[HSE06] Cr2MoVN4 (P-6m2, no. 187), -0.75% (0001) biaxial strain: density of states within about 0.2 eV of the Fermi energy = 0.326 states/eV per atom, strain energy = 2.539 meV per atom, ⟨σ∥⟩ (tension positive) = -6.065 GPa